Simulation summary

Crystal, Space group, System, Functional, Remark, Change in the work function from the clean surface's [eV]
cubic Cu (copper), No. 225, "gallium as a solute on the (100) face, (9 -1 1) vicinal slab, no reconstruction, steps ∥ [011], terraces 11.4 Å across, 1 Ga/7.6 Å of step, Ga-for-Cu substitution in the surface layer at the step foot", DFT-PBEsol, converged only to about 0.04 eV, 0.00
cubic Al (aluminium), No. 225, "F atom adsorption on the (111) surface, surface: vicinal (332) (unreconstructed), step: B (close-packed, triangular microfacet), terrace width: 13.1 Å, coverage: 1 F/8.5 Å of step, adsorption site: mid-terrace, coordination: 2 Al_terrace", DFT-PBEsol, converged only to about 0.04 eV, 0.03